Calculated properties

crystal & space group & system & method & remark & result \\
\hline
tetragonal perovskite BaTiO3 & - & Pt interstitial & DFT-r2SCAN & the perfect host is probably unstable at 0 K & Pt–O nearest-neighbour bond length for charge +4 1.94 Å; Pt–O nearest-neighbour bond length for charge +3 1.93 Å; Pt–O nearest-neighbour bond length for charge +2 2.02 Å \\
Zn2SnO4 & P4_122, #91 & Pt atom occupying a Sn lattice site & DFT-HSE06 & - & Pt–O nearest-neighbour bond length for charge +1 1.94 Å; displacement of Pt from the lattice site in charge state +1 0.05 Å; Pt–O nearest-neighbour bond length for charge 0 2.00 Å; displacement of Pt from the lattice site in charge state 0 0.07 Å \\